First-principles data

## polar orthorhombic hafnium oxide [Pca21], magnesium-hydrogen pair (Mg_{Hf}–H_{i}), minimum-energy configuration at every charge state
HSE06 results
remark: the pair may not be bound; not checked against measurements
minimum principal component of the elastic dipole tensor, charge state -3, Fermi level at the valence band maximum (positive for expansion): 0.9 eV
intermediate principal double-force moment of the defect (elastic dipole, positive = expansive), charge -3, Fermi level at the top of the valence band: 12.3 eV
largest elastic dipole eigenvalue at charge -3, Fermi energy at the valence-band maximum (positive if the lattice expands): 15.2 eV

## gas-phase reaction CH3N(CH3)CHCHN(CH3)CH3 → 2 CH3N(CH)CH3
a collision-limit estimate on PBE0-D3(BJ) with Lindemann falloff results
remark: not checked against measurements
log10(k_max / s⁻¹) at 300 °C in 100 Pa N2, with k_max an upper bound on the rate constant: -15.5

## bcc Mo(110) / I4/mmm Al4Ca(100) junction, stack order bottom → top, 21:3 coincidence-lattice match, strained by at most 0.8%, twist angle 9° between consecutive crystals' close-packed rows
PBEsol results
remark: the same calculation in r2SCAN missed its lab check; an idealized interface
Mo/Al4Ca work of adhesion, Mo lower and Al4Ca upper: 3.29 J/m^2

## an isolated pair of neutral O and Sr atoms, lowest electronic state found, head-on collision, by centre-of-mass energy
scalar-relativistic CCSD(T) results
remark: not checked against measurements
minimum internuclear distance at a collision energy of 1000 eV: 0.4275 Å
minimum internuclear distance at a collision energy of 3000 eV: 0.2774 Å

## β-silicon nitride, nitrogen antisite on the silicon site (N_{Si}), N↑ − N↓ equivalent to 0 μB at q = -1 and 1 μB at q = -2
r2SCAN + one-dimensional multiphonon theory with HSE06 coupling results
remark: other routes probably dominate; such values missed their lab check badly, and real capture can be far faster
direct MPE hole capture cross section at 300 K (initial charge -2): 3.5e-17 cm²

## two-dimensional GeSe monolayer with the SnS-type lattice, biaxial strain of -1%, optimized from a polar starting geometry
HSE06 on r2SCAN+rVV10 geometries results
remark: not checked against measurements
computed bandgap energy: 1.69 eV

## gas-phase reaction Ga(NEtMe) → Ga + NEtMe
a collision-limit estimate on ωB97M(2)//PBE0-D3(BJ) results
remark: not checked against measurements
maximum possible log10 k∞ at 200 °C, k∞ in s⁻¹: -17.4
maximum possible log10 k∞ at 300 °C, k∞ in s⁻¹: -11.4
maximum possible log10 k∞ at 400 °C, k∞ in s⁻¹: -7.3

## C2/NiSi(111) with mixed Ni/Si termination
r2SCAN+rVV10//rev-vdW-DF2 results
remark: the same calculation in rev-vdW-DF2 missed its lab check
formation energy relative to CH4(g) and H2(g): 3.79 eV

## the gas-phase reaction YFCl2 → YCl2 + F
ωB97M-V//PBE0-D3(BJ) results
remark: not checked against measurements
bond dissociation energy at 298 K (as an enthalpy): 664.2 kJ/mol
Gibbs free energy of reaction at 298 K and 1 bar: 626 kJ/mol
Gibbs free energy of reaction at 500 K and 1 bar: 599 kJ/mol
Gibbs free energy of reaction at 700 K and 1 bar: 572 kJ/mol

## Sc(cyclo[C(CH2)CHCHCHCH]) adsorbed on Sc/Si-terminated ScSi(010) (axes c < a < b)
rev-vdW-DF2 results
remark: this method missed its lab check; the program warned about an electronic state
formation energy with Sc(s), CH4(g) and H2(g) as reference states: 5.02 eV

## In-Ga-Zn oxide (amorphous, 2:1:2 metal atomic ratio), O atom (neighbours Zn at 2.02 Å (which has 3 O), Zn at 2.09 Å (4 O), In at 2.15 Å (5 O), In at 2.18 Å (6 O); 2.74 Å from the defect) at an O vacancy (charge +1; the missing O was bonded to 1 In and 3 Zn; nearest metals Zn at 1.6 Å, Zn at 1.9 Å, In at 2.5 Å, Zn at 3.2 Å and Zn at 3.5 Å)
r2SCAN results
remark: a learned potential made the glass; this form is never the stable one in HSE06
s-orbital spin population in the atom's PAW sphere: 0.004 electrons
n_p↑ − n_p↓ within the atomic PAW sphere: 0.025 electrons

## bare (110) face of tungsten, reaction Hf(OiPr)4 → Hf(OiPr)3* + OiPr* (Hf(OiPr)4 = tetraisopropoxohafnium) at a full inhibitor layer of aniline (bound by aniline → C6H6N* + ½ H2; 2.0 per nm²), less one molecule per cell,, A = 1.48 nm² per cell
r2SCAN+rVV10 results
remark: an unconfirmed saddle
TS bond length of the reacting Hf–O pair: 3.86 Å
TS bond length of the reacting Hf–W pair: 3.59 Å
TS bond length of the reacting O–W pair: 2.02 Å

## monoclinic Hf0.25Zr0.75O2 (P21/c) missing 3.12% of its O atoms, with the resulting vacancies uncompensated, fully relaxed Zr24Hf8O62 supercell, one special quasi-random structure
r2SCAN+rVV10 results
remark: not checked against measurements
shortest lattice parameter of the pseudocubic cell: 5.116 Å
second-longest pseudocubic lattice parameter: 5.218 Å
maximum pseudocubic lattice parameter: 5.273 Å

## Cl-covered NiAl(110) (6.5 Cl/nm² on the terrace), etch step *NiCl + *Cl → NiCl2(g) (the Ni is an adatom, and takes Cl from the terrace), surface area of 0.92 nm² per cell
rev-vdW-DF2//r2SCAN+rVV10 results
remark: not checked against measurements; a structure isn't fully relaxed
E_a,rev (from the adsorbed products): 0.11 eV

## Zn atom inserted into amorphous Si3N4, q = 0 e, averaged over the simulation cells
r2SCAN results
remark: a learned potential made the glass
atoms-in-molecules charge of Zn at the migration TS: 1.07 e
net spin moment at the transition state of migration: 0 μB
nearest-neighbor distance of Zn at the transition state of migration: 1.86 Å
network deformation energy of the glass in the activated state of the diffusion hop: 5.49 eV

## Co(acac)3 adsorbed on Al/Co-terminated CoAl(110), acac: acetylacetonate
RPBE//rev-vdW-DF2 results
remark: the same calculation in rev-vdW-DF2 missed its lab check
E_ads (negative if bound): 1.40 eV
formation energy ΔE_f with respect to solid cobalt and gaseous CH4, H2O and H2: 20.55 eV

## attack of NH3(aq) that breaks the Si–N bond of SiF3-NHSiH3 (a cluster representing silicon nitride), 1 M etchant, 3 more waters treated explicitly, associative channel
ωB97M-V/SMD//B3LYP-D4 results
remark: this method missed its lab check; the change with temperature is unreliable; ωB97M-V's Si-N barriers are far below those from measured etch rates
Δ‡G at 80 °C (greatest increase from the reactants or any preceding local minimum): 57.0 kJ/mol
decadic logarithm of the Eyring–Polanyi rate per bond in s⁻¹ at 80 °C with etchant at 1 mol dm⁻³: 4.4

## reaction Ru(tmm)(CO)3(g) + AlCl3(g) + 1/2 H2(g) → RuAl(s) + 2 C2H2(g) + 3 CO(g) + 3 HCl(g), tmm: trimethylenemethane
RPBE//rev-vdW-DF2 results
remark: this method missed its lab check, putting depositions too far uphill
ΔE_elec of reaction: 8.05 eV
Gibbs reaction energy at 200 °C, all gases at 1 bar each: 3.67 eV
Gibbs reaction energy at 300 °C, all gases at 1 bar each: 2.86 eV
Gibbs reaction energy at 400 °C, all gases at 1 bar each: 2.06 eV

## Co(CH2CHCH2)(CO)/CoSi(100) with mixed Co/Si termination
rev-vdW-DF2 results
remark: this method missed its lab check
formation energy ΔE_f with respect to solid cobalt and gaseous CH4, H2O and H2: 3.15 eV

## MoF5/Mo(111) adsorption system
detailed balance with unit sticking on rev-vdW-DF2 results
remark: this method missed its lab check on binding energies; some starts fell apart, so it may be short-lived
log10 k_des (s⁻¹) at 200 °C: -33.0
log10 k_des (s⁻¹) at 300 °C: -24.0
log10 k_des (s⁻¹) at 400 °C: -17.7

## aluminum nitride (AlN) [P63mc], ordered substitutional alloy with P occupying 1/8 of the N sites, wurtzite, charge-neutral Al8N7P supercell, space group P3m1, (10-10)[-12-10] shear, other stress components relaxed
HSE06 on r2SCAN geometries results
remark: on a coarse k-mesh that may miss the band edges
bandgap between the highest occupied and lowest unoccupied states at the maximum of the r2SCAN stress–strain curve (zero if the guest species contributes free carriers): 2.76 eV

## gaseous Ge(vinyl)⁻, triplet, anion of: vinylgermanium
PBE0-D3(BJ)//ωB97X-D3(BJ) results
remark: the singlet is spin-contaminated, so the true gap is probably about twice this
singlet–triplet splitting ΔE_ST (singlet minus triplet, no ZPE): 0.21 eV

## antipolar orthorhombic (Pbca) Hf0.5Zr0.5O2 co-doped with 12.5 cat.% Ga and 12.5 cat.% Ta, fully relaxed Hf12Zr12Ga4Ta4O64 supercell, one special quasi-random structure
r2SCAN+rVV10 results
effective coordination of Ta atoms: 6.7
mean bond length around Ta: 2.045 Å
effective coordination of O atoms: 3.4
mean bond length around O: 2.109 Å

## B-Nb2O5 [C2/c], Al on Nb's site
r2SCAN with HSE06 band edges results
remark: a charge may not be stable; such peaks were too low in GaN
PL peak position for radiative electron capture by the -1 charge state: 1.79 eV

## In-Ga-Zn oxide (amorphous, 5:1:6 metal atomic ratio), O atom (bonded to 3 In and 1 Zn at 2.15 to 2.34 Å), quenched sample no. 1, free of defects
r2SCAN with semicore states results
remark: such values missed their lab check; a learned potential made the glass
¹⁷O quadrupole coupling constant (C_Q): -2.09 MHz

## InGaZnO4 quenched into the amorphous state at 3 K ps⁻¹, O atom (bonded to 2 In, 1 Ga and 1 Zn; 3.05 Å from the defect) at interstitial H (charge +1; as a hydroxyl; nearest metals Zn at 2.4 Å, In at 2.6 Å, In at 2.7 Å, Zn at 2.9 Å and Zn at 3.0 Å)
LAK on r2SCAN geometries results
remark: such values missed their lab check; a learned potential made the glass
¹⁷O quadrupole coupling constant (C_Q): 1.81 MHz

## In-Ga-Zn oxide (amorphous, 1:1:4 metal atomic ratio), Ga atom (bonded to 4 O; 2.84 Å from the defect) at an O vacancy (charge +2; the missing O was bonded to 1 In, 1 Ga and 1 Zn; nearest metals In at 2.2 Å, Zn at 2.3 Å, Ga at 2.8 Å, Zn at 3.1 Å and Zn at 3.4 Å)
LAK on r2SCAN geometries results
remark: such values missed their lab check; a learned potential made the glass
gallium-71 quadrupolar coupling C_Q: 24.6 MHz

## rutile (titanium dioxide), molybdenum interstitial (Mo_{i})
r2SCAN results
remark: the spin is unsure; a lower state may be missing; the guest may have taken a host atom's site; this charge state isn't settled
local magnetic moment on the Mo atom in charge state +5, within its PAW sphere: 0.49 μB

## gas-phase reaction Ir(MeCp)(chd) → Ir(MeCp) + chd, chd: 1,3-cyclohexadiene
CCSD(T)//PBE0-D3(BJ) results
remark: not checked against measurements
ΔH_rxn at 298 K: 472.9 kJ/mol

## gas-phase dissociative ionization e⁻ + CuCl(vtms) → CuCl⁺ + SiMe3(vinyl) + 2 e⁻, vtms: vinyltrimethylsilane
ωB97M-V//ωB97X-D3(BJ) results
remark: not checked against measurements
thermodynamic energy threshold E_thr at 0 K: 11.78 eV

## boron nitride (BN) [F-43m], Na interstitial at the (111) ISF, defect charge of +1
r2SCAN results
Bader charge of Na at the lowest-energy site in the fault: 0.76 e
d_NN(Na), lowest-energy fault site: 1.826 Å
Q_Bader(Na), far from the fault: 0.75 e
d_NN(Na) far from the fault: 1.785 Å

## gas-phase ion-pair dissociation e⁻ + TiCl2Br2 → TiCl2Br⁺ + Br⁻ + e⁻
B2GP-PLYP-D3(BJ)//ωB97X-D3(BJ) results
remark: not checked against measurements
thermodynamic energy threshold E_thr at 0 K: 8.82 eV